Computed values

Task: estimate the r²SCAN result for a Zn atom (neighbours O at 1.93, 1.97, 2.05 and 2.05 Å; nearest metal Ga at 3.16 Å; 2.48 Å from the defect) at interstitial H (charge +1; as a hydroxyl; nearest metals Zn at 2.4 Å, Zn at 2.5 Å, Zn at 2.6 Å, In at 2.8 Å and In at 3.6 Å) in amorphous In-Ga-Zn-O (In:Ga:Zn = 4:2:3) (remark: such values missed their lab check; a learned potential made the glass; includes a lasting rearrangement of the glass).
Answer: quadrupole coupling C_Q of ⁶⁷Zn -10.8 MHz and field-gradient asymmetry η 0.77

Task: estimate the HSE06 on r2SCAN geometries result for a Zn atom (bonded to 4 O; 2.57 Å from the defect) at interstitial H (charge -1; as a hydroxyl; nearest metals Zn at 2.3 Å, Zn at 2.6 Å, Zn at 2.6 Å, In at 2.7 Å and Zn at 2.9 Å) in InGaZnO4 quenched into the amorphous state at 3 K ps⁻¹ (remark: such values missed their lab check; a learned potential made the glass; metals trap two of the electrons, and in HSE06 such forms are almost never as stable as charge +1; includes a lasting rearrangement of the glass).
Answer: quadrupole coupling C_Q of ⁶⁷Zn 20.7 MHz

Task: estimate the HSE06 on r2SCAN geometries result for a Zn atom (neighbours O at 1.86, 1.91 and 1.91 Å; nearest metal Zn at 2.80 Å; 2.41 Å from the defect) at an O vacancy (charge +2; the missing O was bonded to 4 Zn; nearest metals Zn at 1.9 Å, Zn at 2.4 Å, Zn at 2.7 Å, Zn at 2.8 Å and Ga at 3.1 Å) in Ga-Zn-O in the amorphous phase (Ga:Zn at. ratio 1:5) (remark: such values missed their lab check; a learned potential made the glass; includes a lasting rearrangement of the glass).
Answer: quadrupole coupling C_Q of ⁶⁷Zn 55.3 MHz and field-gradient asymmetry η 0.14

Q: What does HSE06 on r2SCAN geometries give for a Zn atom (neighbours O at 2.03, 2.06, 2.11 and 2.12 Å; H at 1.77 Å; nearest metal In at 2.99 Å; 1.77 Å from the defect) at interstitial H (charge -1; as H on metal; nearest metals Zn at 1.8 Å, In at 1.8 Å, In at 2.8 Å, Ga at 2.9 Å and In at 3.0 Å) in amorphous In-Ga-Zn-O (In:Ga:Zn = 4:1:1) (remark: such values missed their lab check; a learned potential made the glass; usually not the lowest form at this charge)?
A: The quadrupole coupling C_Q of ⁶⁷Zn is 18.1 MHz and the field-gradient asymmetry η is 0.48.

Task: estimate the r²SCAN result for a Zn atom (bonded to 4 O at 1.94 to 2.09 Å) (the higher in coupling of 2 such) in In-Zn-O in the amorphous phase (In:Zn at. ratio 1:1) (pristine structure from quench run 1) (remark: such values missed their lab check; a learned potential made the glass).
Answer: quadrupole coupling C_Q of ⁶⁷Zn 27.1 MHz and field-gradient asymmetry η 0.50

Task: estimate the HSE06 on r2SCAN geometries result for a Zn atom (neighbours O at 1.94, 1.96 and 2.03 Å; H at 1.64 Å; nearest metal Zn at 2.79 Å; 1.64 Å from the defect) at an O vacancy holding two H (charge 0; as two H on metals; the missing O was bonded to 2 In and 2 Zn; nearest metals Zn at 1.9 Å, Zn at 2.3 Å, In at 2.4 Å, In at 2.6 Å and Zn at 2.7 Å) in In-Zn-O in the amorphous phase (In:Zn at. ratio 1:3) (remark: such values missed their lab check; a learned potential made the glass; includes a lasting rearrangement of the glass).
Answer: quadrupole coupling C_Q of ⁶⁷Zn 30.8 MHz and field-gradient asymmetry η 0.55

Q: What does LAK on r2SCAN geometries give for a Zn atom (bonded to 4 O at 1.92 to 1.97 Å) in amorphous In-Ga-Zn-O (In:Ga:Zn = 1:1:4) (pristine structure from quench run 1) (remark: such values missed their lab check; a learned potential made the glass)?
A: The quadrupole coupling C_Q of ⁶⁷Zn is 15.5 MHz.

Q: What does HSE06 on r2SCAN geometries give for a Zn atom (bonded to 4 O at 1.92 to 2.12 Å) in amorphous In-Ga-Zn-O (In:Ga:Zn = 2:2:1) (pristine structure from quench run 3) (remark: such values missed their lab check; a learned potential made the glass; the sign means little, as η is near 1)?
A: The quadrupole coupling C_Q of ⁶⁷Zn is 23.9 MHz.

Q: What does LAK on r2SCAN geometries give for a Zn atom (bonded to 4 O; to 5 O without the defect; 3.38 Å from the defect) at an O vacancy (charge 0; the missing O was bonded to 2 In and 1 Ga; nearest metals In at 2.2 Å, In at 2.3 Å, Ga at 2.9 Å, In at 3.0 Å and Zn at 3.4 Å) in amorphous In-Ga-Zn oxide (In:Ga:Zn = 2:3:1) (remark: such values missed their lab check; a learned potential made the glass; it may ionize in a larger cell)?
A: The quadrupole coupling C_Q of ⁶⁷Zn is -21.7 MHz.

Task: estimate the LAK on r2SCAN geometries result for a Zn atom (bonded to 4 O; 3.31 Å from the defect) at an O vacancy holding two H (charge 0; as two H on metals; the missing O was bonded to 3 In and 1 Ga; nearest metals Ga at 1.9 Å, In at 2.3 Å, In at 2.6 Å, In at 2.6 Å and Ga at 3.3 Å) in amorphous In-Ga-Zn-O (In:Ga:Zn = 2:1:2) (remark: such values missed their lab check; a learned potential made the glass; the sign means little, as η is near 1).
Answer: quadrupole coupling C_Q of ⁶⁷Zn -18.3 MHz

Task: estimate the r2SCAN with semicore states result for a Zn atom (bonded to 5 O at 1.89 to 2.49 Å) in amorphous In-Ga-Zn-O (In:Ga:Zn = 2:1:1) (pristine structure from quench run 3) (remark: such values missed their lab check; a learned potential made the glass).
Answer: quadrupole coupling C_Q of ⁶⁷Zn -24.5 MHz

Q: What does LAK on r2SCAN geometries give for a Zn atom (bonded to 3 O; to 4 O without the defect; 1.74 Å from the defect) at an O vacancy (charge 0; the missing O was bonded to 1 In and 3 Zn; nearest metals In at 1.3 Å, Zn at 1.7 Å, Zn at 2.4 Å, Zn at 2.6 Å and Zn at 3.5 Å) in In-Zn-O in the amorphous phase (In:Zn at. ratio 1:2) (remark: such values missed their lab check; a learned potential made the glass)?
A: The quadrupole coupling C_Q of ⁶⁷Zn is -18.7 MHz.

Q: What does HSE06 on r2SCAN geometries give for a Zn atom (bonded to 4 O at 1.89 to 2.21 Å) in amorphous In-Ga-Zn-O (In:Ga:Zn = 1:3:6) (pristine structure from quench run 3) (remark: such values missed their lab check; a learned potential made the glass)?
A: The quadrupole coupling C_Q of ⁶⁷Zn is 33.6 MHz.

Task: estimate the r²SCAN result for a Zn atom (bonded to 5 O at 2.04 to 2.23 Å) in amorphous In-Ga-Zn-O (In:Ga:Zn = 5:1:3) (pristine structure from quench run 2) (remark: such values missed their lab check; a learned potential made the glass; the sign means little, as η is near 1).
Answer: quadrupole coupling C_Q of ⁶⁷Zn -12.5 MHz and field-gradient asymmetry η 0.94

Q: What does HSE06 on r2SCAN geometries give for a Zn atom (bonded to 4 O at 1.91 to 2.12 Å) in Ga-Zn-O in the amorphous phase (Ga:Zn at. ratio 2:1) (pristine structure from quench run 1) (remark: such values missed their lab check; a learned potential made the glass)?
A: The quadrupole coupling C_Q of ⁶⁷Zn is 24.7 MHz.

Task: estimate the HSE06 on r2SCAN geometries result for a Zn atom (bonded to 5 O; 3.64 Å from the defect) at an O vacancy holding one H (charge +1; as H on metal; the missing O was bonded to 4 In; nearest metals In at 2.1 Å, In at 2.3 Å, In at 2.3 Å, In at 2.5 Å and Ga at 3.5 Å) in amorphous In-Ga-Zn-O (In:Ga:Zn = 3:1:2) (remark: such values missed their lab check; a learned potential made the glass).
Answer: quadrupole coupling C_Q of ⁶⁷Zn 21.3 MHz

Q: What does r2SCAN with semicore states give for a Zn atom (bonded to 4 O at 1.90 to 2.12 Å) in In-Zn-O in the amorphous phase (In:Zn at. ratio 2:1) (pristine structure from quench run 2) (remark: such values missed their lab check; a learned potential made the glass)?
A: The quadrupole coupling C_Q of ⁶⁷Zn is 20.9 MHz.

Task: estimate the r²SCAN result for a Zn atom (bonded to 4 O; 3.60 Å from the defect) at an O vacancy holding two H (charge +2; as one H on metal and a hydroxyl; the missing O was bonded to 2 In and 2 Zn; nearest metals In at 2.0 Å, Zn at 2.5 Å, In at 2.8 Å, Zn at 3.1 Å and Zn at 3.5 Å) in amorphous In-Ga-Zn oxide (In:Ga:Zn = 1:1:2) (remark: such values missed their lab check; a learned potential made the glass).
Answer: quadrupole coupling C_Q of ⁶⁷Zn 19.7 MHz and field-gradient asymmetry η 0.14

Task: estimate the r²SCAN result for a Zn atom (bonded to 4 O; 2.70 Å from the defect) at interstitial H (charge +1; as a hydroxyl; nearest metals Zn at 2.5 Å, In at 2.5 Å, Ga at 2.6 Å, Zn at 2.7 Å and Zn at 3.0 Å) in amorphous In-Ga-Zn-O (In:Ga:Zn = 5:1:6) (remark: such values missed their lab check; a learned potential made the glass; includes a lasting rearrangement of the glass).
Answer: quadrupole coupling C_Q of ⁶⁷Zn 31.5 MHz and field-gradient asymmetry η 0.27

Q: What does r²SCAN give for a Zn atom (neighbours O at 1.87, 1.92, 2.08 and 2.44 Å; nearest metal Ga at 3.10 Å; 2.49 Å from the defect) at an O vacancy (charge +2; the missing O was bonded to 1 In, 2 Ga and 1 Zn; nearest metals Ga at 2.4 Å, Zn at 2.5 Å, In at 2.5 Å, Ga at 2.8 Å and Ga at 3.6 Å) in amorphous In-Ga-Zn-O (In:Ga:Zn = 1:2:1) (remark: such values missed their lab check; a learned potential made the glass; the sign means little, as η is near 1)?
A: The quadrupole coupling C_Q of ⁶⁷Zn is -37.5 MHz and the field-gradient asymmetry η is 0.98.

Task: estimate the HSE06 on r2SCAN geometries result for a Zn atom (bonded to 4 O and 1 H; to 4 O without the defect; 1.91 Å from the defect) at interstitial H (charge -1; as H on metal; nearest metals In at 1.7 Å, Zn at 1.9 Å, Ga at 2.3 Å, Ga at 2.9 Å and In at 3.3 Å) in amorphous In-Ga-Zn-O (In:Ga:Zn = 1:3:2) (remark: such values missed their lab check; a learned potential made the glass; usually not the lowest form at this charge).
Answer: quadrupole coupling C_Q of ⁶⁷Zn -23.6 MHz